DFT results

Co at the Σ17 (410)[001] symmetric tilt grain boundary in fcc Cu, one solute atom per 0.79 nm² by RPBE (remark: only its sign in r2SCAN was checked against measurements) → Rice-Wang change in cleavage work per impurity atom (negative when embrittling), impurity left in place on cleavage 0.20 eV
Si at the coincidence boundary between Mo (001) and TiN (001), areal solute density 1/0.79 nm⁻², commensurate 8:9 surface cells, θ = 45°, ε(TiN) = -0.7%, -0.7% by r²SCAN (remark: this method missed its lab check; an idealized interface, with no sites tried inside the TiN) → Rice-Wang ΔW$_{sep}$ per solute, solute retained on the cleaved TiN surface (< 0 embrittling) 3.01 eV, solute effect on work of separation, ΔW$_{sep}$ per unit area, solute on the TiN cleavage surface 0.61 J m-2
P at the (11-24)[1-100] symmetric tilt grain boundary in hcp Ru, one solute atom per 0.65 nm² by RPBE (remark: only its sign in r2SCAN was checked against measurements) → change in ideal work of separation per segregant atom, Rice-Wang thermodynamic model, segregant at its most favourable site on either fracture surface (negative if embrittling) -1.07 eV
O at the Cu(111)/β-Si$_{3}$N$_{4}$(0001) coincidence interface, areal solute density 1/0.50 nm⁻², commensurate 9:1 surface cells, θ = 0°, ε(Si$_{3}$N$_{4}$) = -0.3%, -0.3% by r²SCAN (remark: this method missed its lab check; an idealized interface, with no sites tried inside the Si3N4; the conductor would break within itself first; the fracture surfaces are metastable; includes a transfer of charge that parted faces wouldn't have) → Rice-Wang ΔW$_{sep}$ per solute, solute retained on the cleaved Si$_{3}$N$_{4}$ surface (< 0 embrittling) 2.10 eV, solute effect on work of separation, ΔW$_{sep}$ per unit area, solute on the Si$_{3}$N$_{4}$ cleavage surface 0.68 J m-2
Ag-doped Σ7 (321)[$\bar{1}$11] symmetric tilt grain boundary in bcc Mo, one solute per 0.93 nm² of boundary area by r²SCAN (remark: only its sign was checked against measurements) → change in ideal work of separation per segregant atom, Rice-Wang thermodynamic model, segregant at its most favourable site on either fracture surface (negative if embrittling) -1.46 eV, change in ideal work of separation per area, solute in its most stable free-surface site on either side -0.25 J m-2
F at the Mo(110)/β-Si$_{3}$N$_{4}$(0001) coincidence interface, areal solute density 1/1.05 nm⁻², commensurate 15:2 surface cells, θ = 19.5°, ε(Si$_{3}$N$_{4}$) = 3.6%, 1.5% by r²SCAN (remark: this method missed its lab check; an idealized interface, with no sites tried inside the Si3N4; a lower, rearranged form isn't counted; the fracture surfaces are metastable) → ΔW$_{sep}$ per solute atom (Rice-Wang), solute on the Mo fracture surface, negative for embrittlement -0.80 eV, change in ideal work of separation per area, solute remaining on the Mo surface -0.12 J m-2
P solute at the Σ7(321)[$\bar{1}$11] STGB of fcc Rh, one solute per 0.81 nm² of boundary area by RPBE (remark: only its sign in r2SCAN was checked against measurements) → change in ideal work of separation per segregant atom, Rice-Wang thermodynamic model, segregant at its most favourable site on either fracture surface (negative if embrittling) -0.72 eV
Zr substituting for Ni at the Σ3 (112)[1$\bar{1}$0] symmetric tilt grain boundary in NiAl with the CsCl structure, one solute per 0.80 nm² of boundary area by RPBE (remark: not checked against measurements) → change in ideal work of separation per segregant atom, Rice-Wang thermodynamic model, segregant at its most favourable site on either fracture surface (negative if embrittling) -1.03 eV